DFT results

* Hf$_{2}$TiNi$_{4}$Si$_{4}$ (hafnium titanium nickel silicide) (Immm), point defect Co$_{Ni}$, 1 out of 12: HSE06 substitution energy 0.68 eV
* ordered Mg$_{0.5}$Cd$_{0.25}$Hg$_{0.25}$Se (I$\bar{4}$2m), point defect Bi$_{Hg}$, 1 out of 4: PBEsol substitution energy 1.31 eV
* Sr-Al-Sn compound Sr$_{5}$Al$_{5}$Sn (P$\bar{6}$m2), point defect Hg$_{Al}$ (3-fold site), 1 out of 20: OFR2 (remark: doubtful: it includes the strain energy of another functional's geometry) substitution energy -0.32 eV
* CaY2HfAs4 (P2/m), Ta substituting for Hf, 1 in 4: PBEsol substitution energy 1.78 eV
* MgCd5Se4Te2 (P3m1), P substituting for Se (site 3 of 4), 1 in 12: PBEsol substitution energy 1.85 eV
* Ta$_{4}$Pt$_{5}$Ge$_{5}$ (tantalum platinum germanide) (P1), point defect Si$_{Ge}$ (9-fold site), 1 out of 10: r2SCAN substitution energy -0.22 eV
* WK$_{2}$O$_{3}$S (P$\bar{1}$), point defect Sb$_{S}$, 1 out of 4: r2SCAN+D3(BJ) substitution energy 3.71 eV
* lautite (CuAsS), point defect Br$_{S}$, 1 out of 8: LDA substitution energy 0.68 eV
* URuSb (uranium ruthenium antimonide) (P$\bar{6}$2m), point defect Pt$_{Ru}$ (next to 3 Sb and 6 U), 1 out of 9: MS1 (remark: doubtful: it includes the strain energy of another functional's geometry) substitution energy -0.31 eV
* Pd$_{13}$B$_{2}$ (palladium boride) (P$\bar{1}$), point defect Li$_{Pd}$ (site 6 of 7), 1 out of 26: PBEsol substitution energy -0.59 eV
* cubic perovskite SnBaO$_{3}$, point defect Hf$_{Sn}$, 1 out of 8: vdW-DF-cx (remark: doubtful: it includes the strain energy of another functional's geometry) substitution energy -6.21 eV
* MAX-phase GaTa$_{2}$C, point defect Cl$_{C}$, 1 out of 8: HSE06 substitution energy 5.46 eV